Simulation summary

Nb (space group No. 229) by DFT (PBE) -> bulk modulus B 173 GPa [experimental value: bulk modulus = 171.8 GPa (bcc, 298 K, derived from single-crystal elastic constants)]
gamma′-TiCo3 by PET-OMat-S (machine-learned potential) -> bulk modulus B 177 GPa
fcc Ir by DFT (PBEsol) -> bulk modulus B 388 GPa [experimental value: bulk modulus = 355 GPa (fcc, 300 K)]
Ru3Ge (space group No. 221) by DFT (PBEsol) -> bulk modulus B 275 GPa
SrAs2O6 (space group No. 162) by vdW-DF -> bulk modulus B 100 GPa
SnGeBi4Se8 (space group No. 12) by GFN1-xTB (tight binding) -> bulk modulus B 54 GPa
BaSnTe2 (space group No. 166) by DFT (PBEsol) -> bulk modulus B 38 GPa
MgCu2PbTe4 (space group No. 82) by PET-MAD-S 1.6 (machine-learned potential) -> bulk modulus B 42 GPa
SrB6 (space group No. 221), using the LaB6 cell parameters by MACE-MPA-0 (machine-learned potential) -> bulk modulus B 162 GPa
C5SiN8 (space group No. 166) by MACE-MPA-0+D3(BJ) (machine-learned potential) -> bulk modulus B 306 GPa
ZnSiO3 (space group No. 155) by rigid-ion Morse (force field) -> bulk modulus B 220 GPa [experimental value: ZnSiO3 (high-pressure P21/c clinopyroxene): bulk modulus = 68 GPa (K0 of high-pressure phase)]
TaW (space group No. 65) by r2SCAN meta-GGA -> bulk modulus B 256 GPa
KLaCd2O4 (space group No. 123) by SevenNet-0 (machine-learned potential) -> bulk modulus B 50 GPa
CoPdNi2 (space group I-4m2) by PET-OMat-S (machine-learned potential) -> bulk modulus B 172 GPa
Pb2SnTiO6 (space group No. 99) by DFT (PBE) (remark: doubtful: the cell is unstable against strain in DFT) -> bulk modulus B 93 GPa
RuCoSi4 (space group No. 123) by PET-OMat-S (machine-learned potential) -> bulk modulus B 156 GPa